formula & symmetry & functional & result \\
\hline
TiRuIrGa & F-43m & r²SCAN & mean Ti on-site force constant 203 N/m; mean Ru on-site force constant 230 N/m; mean Ir on-site force constant 239 N/m; mean Ga on-site force constant 162 N/m \\
TaW3 & Cmcm & r²SCAN & mean Ta on-site force constant 312 N/m; mean W on-site force constant 297 N/m \\
K5AgBi2 & R-3m & r2SCAN+rVV10 & mean K on-site force constant 22 N/m; mean Ag on-site force constant 60 N/m; mean Bi on-site force constant 58 N/m \\
Mg2In & P-62m & r²SCAN & mean Mg on-site force constant 48 N/m; mean In on-site force constant 65 N/m \\